First-principles data

GGA-PBEsol gives Ag2BaInSe4 in I-42m a volume of 26.3 A^3/atom. GGA-PBEsol gives V2Ni in I4/mmm a minimum optical phonon frequency ω_min at the Γ point (imaginary modes negative) of 190.5 cm-1. MACE-MPA-0 (machine-learned potential) gives BeMgS4Zn2 in I-42m an incompressibility of 71 GPa. SCAN predicts that AlNi4Si3Y2 in P-4m2 (remark: doubtful: it includes the strain energy of another functional's geometry) has a formation energy per atom of -0.87 eV/atom. HSE predicts that Cd4MgSe5 in I-4 has a D_calc of 5.073 g/cm³, a mean nearest-neighbour distance of 2.617 Å, an a-axis lattice constant of 9.654 Å, a unit-cell edge length c of 6.103 Å and an average Mg-site bond length (4 nearest neighbors) of 2.576 Å. r2SCAN+rVV10 predicts that Cr2Hf2N7Ti3 in R3m has a net magnetic moment μ of 0.31 μB/atom. EAM (force field) predicts that FePtCuNi2 in Pm (Pm order with 43% unlike pairs) has a volume of 11.9 A^3/atom. HSE gives Lu2Si2Zn in Immm a formation energy per atom of -0.65 eV/atom.